{"formula": "MgZnLa₂Al₂", "sg": "Immm", "xc": "PET-MAD-S 1.6 (machine-learned potential)", "remark": "without LO-TO splitting", "top zone-centre optical mode [1/cm]": 312}
{"formula": "V3W3RhGa", "sg": "R3", "xc": "PET-OMat-S (machine-learned potential)", "remark": "without LO-TO splitting", "top zone-centre optical mode [1/cm]": 307}